DFT results

Cs3Y3N2 in P-62m, #189, V_Cs⁰, 24-atom simulation cell by DFT-PBE -> electronic DOS in a window of about ±0.4 eV centered on the Fermi energy 0.899 states/eV per atom
ThCr2Si2-type BaRh2As2, Pt_Rh, x_Pt = 25% by DFT-r2SCAN -> electronic DOS in a window of about ±0.4 eV centered on the Fermi energy 0.727 states/eV per atom
Co3NiSi8 in I4/mmm, #139 by DFT-PBE -> electronic DOS in a window of about ±0.4 eV centered on the Fermi energy 0.255 states/eV per atom
TiMoN2 in P-3m1, #164 by DFT-PBEsol -> electronic DOS in a window of about ±0.4 eV centered on the Fermi energy 0.341 states/eV per atom
NbWSe4 in P-6m2, #187, Mo_W, site fraction 1/4 by PBE+D3(BJ) -> electronic DOS in a window of about ±0.4 eV centered on the Fermi energy 0.398 states/eV per atom
Ba3Sr in Fm-3m by revPBE -> electronic DOS in a window of about ±0.4 eV centered on the Fermi energy 1.111 states/eV per atom, VRH shear modulus G 14.39 GPa, Young's modulus E in the Hill approximation 34.74 GPa, mixing enthalpy (reference states: Ba and Sr, both in space group Im-3m) 4.424 meV per atom, Hill-averaged Poisson ratio 0.207, longitudinal sound speed in the polycrystalline material 3.272 km s⁻¹
La2Au6SnSiAl2 in C2/m, #12 by DFT-r2SCAN -> electronic DOS in a window of about ±0.4 eV centered on the Fermi energy 0.357 states/eV per atom
CuAl2-type Zr2Ni, Ag_Ni, x_Ag = 25% by DFT-PBE -> electronic DOS in a window of about ±0.4 eV centered on the Fermi energy 1.241 states/eV per atom
Hf2ZrCN in R3m, #160, B_C, x_B = 25% by DFT-PBE -> electronic DOS in a window of about ±0.4 eV centered on the Fermi energy 0.524 states/eV per atom
Pt3Se4Te2 in P3m1, Nb substituting for Pt (site 2 of 3), 1 in 12 by PBE+D3(BJ) -> electronic DOS in a window of about ±0.4 eV centered on the Fermi energy 0.348 states/eV per atom
CrWN2 in Pmm2, #25, Ta_W, x_Ta = 25% by DFT-PBEsol -> electronic DOS in a window of about ±0.4 eV centered on the Fermi energy 0.583 states/eV per atom
Cr3Si-type Nb3Pt by r²SCAN+rVV10 (remark: doubtful) -> electronic DOS in a window of about ±0.4 eV centered on the Fermi energy 0.994 states/eV per atom